Computed values

r²SCAN+rVV10 predicts that hexagonal Mg (0001) grown on rhombohedral CdCl2 (0001) has a minimum interfacial distance of 3.50 Å and an interface dipole (ID) of -0.141 eV.
r²SCAN+rVV10 predicts that β′-TaRu (111) grown on trigonal AgScSe2 (10-10) has a minimum interfacial distance of 2.45 Å.
r²SCAN+rVV10 gives P4/nmm HfSiS(001) on I-42d ZnSnP2(100) a minimum interfacial distance of 2.15 Å and an interface dipole (ID) of 0.0783 eV.
r²SCAN+rVV10 predicts that fcc Ag (100) grown on rhombohedral LaCuO2 (11-20), lattice match 3 has a minimum interfacial distance of 2.53 Å and an interface dipole (ID) of 1.67 eV.
r²SCAN+rVV10 gives cubic Ir (111) grown on rhombohedral InBO3 (10-11) a minimum interfacial distance of 2.10 Å and an interface dipole (ID) of 0.795 eV.
r²SCAN+rVV10 predicts that cubic LaPd3 (111) grown on hexagonal NaO (0001) has a minimum interfacial distance of 2.17 Å and an interface dipole (ID) of 1.54 eV.
r²SCAN+rVV10 gives P-6m2 NbN(10-10) on P-3m1 CaMg2As2(10-11), fit 2 a minimum interfacial distance of 1.97 Å and an interface dipole (ID) of 1.45 eV.
r²SCAN+rVV10 gives Pm-3m SrHg(110) on P63/m LaBr3(10-11) a minimum interfacial distance of 2.95 Å and an interface dipole (ID) of -0.995 eV.
r²SCAN+rVV10 predicts that orthorhombic LaRh (010) grown on hexagonal MoTe2 (0001) has a minimum interfacial distance of 2.69 Å and an interface dipole (ID) of -1.50 eV.
r²SCAN+rVV10 predicts that P4/mmm TiAl(110) on F-43m BeSe(110) has a minimum interfacial distance of 2.41 Å and an interface dipole (ID) of -0.0173 eV.
r²SCAN+rVV10 gives body-centered tetragonal In (110) grown on InSe (0001) (P6_3/mmc) a minimum interfacial distance of 3.55 Å and an interface dipole (ID) of -0.272 eV.
r²SCAN+rVV10 gives L12 NbIr3 (110) grown on orthorhombic V2MoO8 (010) a minimum interfacial distance of 2.10 Å and an interface dipole (ID) of -2.04 eV.
r²SCAN+rVV10 predicts that cubic V3Si (110) grown on trigonal Si3N4 (10-10) has a minimum interfacial distance of 1.90 Å and an interface dipole (ID) of -0.267 eV.
r²SCAN+rVV10 predicts that cubic ScS (100) grown on cubic ZnSe (100) has a minimum interfacial distance of 2.45 Å and an interface dipole (ID) of -0.930 eV.
r²SCAN+rVV10 gives Fm-3m Ag(110) on F-43m ZnTe(110), fit 2 a minimum interfacial distance of 2.51 Å and an interface dipole (ID) of -0.289 eV.
r²SCAN+rVV10 gives bcc Mo (100) grown on rhombohedral CuFeO2 (01-12) a minimum interfacial distance of 1.97 Å and an interface dipole (ID) of -0.654 eV.
r²SCAN+rVV10 gives cubic AuZn (110) grown on chalcopyrite AgInTe2 (110) a minimum interfacial distance of 2.64 Å and an interface dipole (ID) of 0.185 eV.
r²SCAN+rVV10 predicts that rutile RuO2 (100) grown on rhombohedral BiI3 (01-12) has a minimum interfacial distance of 2.22 Å and an interface dipole (ID) of 0.302 eV.
r²SCAN+rVV10 predicts that hexagonal NbSe2 (0001) grown on cubic CeO2 (111) has a minimum interfacial distance of 3.03 Å and an interface dipole (ID) of 0.140 eV.
r²SCAN+rVV10 predicts that tetragonal Si3Ge (110) [diamond structure (100)] grown on cubic Ge (100), lattice match 2 has a minimum interfacial distance of 2.31 Å.
r²SCAN+rVV10 gives β-Mo2N (001) grown on cubic CdS (100) a minimum interfacial distance of 2.55 Å and an interface dipole (ID) of -2.37 eV.
r²SCAN+rVV10 predicts that chalcopyrite MgGeP2 (100) grown on cubic AlP (100), lattice match 2 has a minimum interfacial distance of 2.35 Å.
r²SCAN+rVV10 gives fcc Cu (111) grown on orthorhombic BaPdS2 (010) a minimum interfacial distance of 2.33 Å and an interface dipole (ID) of 1.89 eV.
r²SCAN+rVV10 gives cubic LaPd3 (100) grown on orthorhombic SrCaGe (001), lattice match 3 a minimum interfacial distance of 2.46 Å and an interface dipole (ID) of 2.31 eV.
r²SCAN+rVV10 predicts that bcc Li (111) grown on rhombohedral Ca2PI (0001) has a minimum interfacial distance of 2.72 Å and an interface dipole (ID) of -0.746 eV.
r²SCAN+rVV10 predicts that 1T-PdTe2 (0001) grown on cubic C (110) has a minimum interfacial distance of 2.25 Å.
r²SCAN+rVV10 gives orthorhombic Mo2C (010) grown on trigonal SrSb2O6 (11-20), lattice match 2 a minimum interfacial distance of 1.95 Å and an interface dipole (ID) of -0.0252 eV.
r²SCAN+rVV10 gives MAX-phase Zr2InN (0001) grown on tetragonal Cu2HgGeS4 (001) a minimum interfacial distance of 2.48 Å and an interface dipole (ID) of -0.420 eV.
r²SCAN+rVV10 gives Fm-3m Pt(111) on Pnma ThSe2(001), fit 2 a minimum interfacial distance of 2.39 Å and an interface dipole (ID) of 1.12 eV.
r²SCAN+rVV10 predicts that cubic TiC (100) grown on rhombohedral CaCN2 (01-12) has a minimum interfacial distance of 2.34 Å and an interface dipole (ID) of 1.09 eV.
r²SCAN+rVV10 predicts that cubic TbHg (110) grown on monoclinic Cu2GeS3 (010) has a minimum interfacial distance of 2.67 Å and an interface dipole (ID) of -1.08 eV.
r²SCAN+rVV10 predicts that cubic NiAl (110) grown on hexagonal CaP (10-10) has a minimum interfacial distance of 2.30 Å and an interface dipole (ID) of 2.36 eV.